crystal; space group; system; functional; heat of formation [eV/atom]; expt.
strontium vanadium hydride (SrV2H7); C2/c; -; r2SCAN; -0.40; -
GeN4Si2; R-3; -; r2SCAN; -0.91; -
silver gallium arsenide (AgGa2As); Pm; -; r2SCAN+rVV10; -0.17; -
intermetallic Ta2Mn3Al; R-3m; -; r2SCAN; -0.20; -
intermetallic TiTaMn6; P4/mmm; spin-unpolarized; r2SCAN; 0.33; -
intermetallic Fe5Pd; P-3m1; -; r2SCAN; -0.01; -
manganese titanium nitride (Mn2Ti3N5); P4/mmm; -; r2SCAN+U; -1.14; -
indium vanadium oxide (InVO3); P2_1/c; spin-unpolarized; r2SCAN+U; -1.94; -
nickel scandium oxide (NiSc2O4); P2_1/c; -; r2SCAN+U; -3.11; -
zinc iron scandium oxide (Zn2FeScO5); Pmc2_1; -; r2SCAN+U; -2.31; -
aluminum tantalum tungsten oxide (AlTaWO7); Pnna; -; r2SCAN+rVV10; -2.83; -
ordered GeSe0.75S0.25; Pmn2_1; -; r2SCANh; -0.14; -
lanthanum cobalt antimonide (La2CoSb3); Pnma; -; r2SCAN+rVV10; -0.89; -
vanadium silicide (VSi2); I4/mmm; -; r2SCAN; -0.39; VSi2 (hexagonal, P6222): formation enthalpy -125.6 kJ/mol
thallium yttrium sulfide (Tl5Y3S12); C2; -; r2SCAN; -1.04; -
MnGaAlTe3Se; P3m1; -; r2SCAN+rVV10; -0.53; -